Calculated properties

Al₆TiV (P4/mmm, No. 123) was studied in DFT-r2SCAN, where its magnetic polarization J equals 0.21 T and its Fermi-level spin polarization equals 35 %. Within DFT-r2SCAN, BaGeRhSn (P4/nmm, No. 129) is found to have a color coordinate L* of 76, an a* of 8, a b* coordinate in CIELAB colour space of 5 and a chroma (C*_ab) of 9.